Computed values

formula, symmetry, method, result
SrMnRuO5, C2, r2SCAN, shear modulus 35 GPa; Young's modulus 91 GPa
La₂O₆PdSi, C2/m, r2SCAN, density 6.19 g/cm³; energy above competing phases 100 meV/atom; cohesive energy 6.27 eV/atom
FeGeMg, P4/nmm, r2SCAN, formation energy -0.2 eV/atom
MgMnO₄Sc, R3m, r2SCAN, formation energy -3.0 eV/atom
Ge₂O₅W, P1, r2SCAN, density 5.70 g/cm³; energy above competing phases 74 meV/atom; cohesive energy 5.52 eV/atom
GeNi₆Sb, Fm-3m, derived from ABINIT (r²SCAN) and from the RPA on formation and cohesion (on r²SCAN's orbitals), disagreement between the RPA's formation energy and the functional's 0.01 eV per atom
Ca3PaHf3TaO14, R-3m, r2SCAN, volume 13 Å³/atom
CCaI, C2/m, r²SCAN+rVV10, formation energy -1.0 eV/atom
GaHfO₆Sb, Pca2₁, r²SCAN+rVV10, computed least direct gap 3.27 eV
Zr4TaNbN6, Pm, "a learned potential, at 300 K with vibrations, on a structure that the potential relaxed and DFT didn't", volume at 300 K with vibrations by a learned potential 11.45 Å³ per atom
Ge₅Sn₃, I4/mmm, r2SCAN, magnetic moment 0.0 μB/atom
CrO₆Ti₂, I4₁md, r²SCAN+U, density 4.42 g/cm³; energy above competing phases 46 meV/atom; states at Fermi level 0.17 per eV per atom